K2Na2OBr2 (I4/mmm) | LDA | me*: 0.33 m₀
Sr₂Ta₂O₇ (strontium pyrotantalate) (C2/m) | MACE-MPA-0 (machine-learned potential) | wavenumber of the lowest-lying optical phonon at the Brillouin zone centre (negative if imaginary): 80.79 cm-1
HfZrCN (I4̄m2), neutral V_N center, 32-atom cell, from the pure elements | r2SCAN | formation enthalpy: 3.93 eV
Ge₇C (P4̄3m) | LDA | DOS within ~0.4 eV of EF: 0.092 states/eV per atom | isotropic shear modulus μ (Hill approximation): 60.61 GPa | isotropic Young's modulus in the Voigt–Reuss–Hill (VRH) scheme: 148.2 GPa | ω_max(Γ) of the simulation cell: 509.7 cm-1 | mixing energy relative to C and Ge in the Fd3̄m structure: 313.7 meV/atom | VRH Poisson's ratio: 0.222
Mg₃Sc₁₂Zr (P4/mmm), La_Sc center (site 2 of 5), 1 in 24 | r2SCAN+SOC | DOS within ~0.4 eV of EF: 1.438 states/eV per atom
LaPd (Pnma), Au_Pd center, 1 in 16 | PBEsol | DOS within ~0.4 eV of EF: 0.758 states/eV per atom
La₂NiTiO₆ (P2₁/c), (010) surface plane, 11.1 Å film | r2SCAN | highest spin magnetic moment among all atomic sites: 1.659 Bohr magnetons
CoPdSb₂ (P3̄m1) | PBEsol | DOS within ~0.4 eV of EF: 0.601 states/eV per atom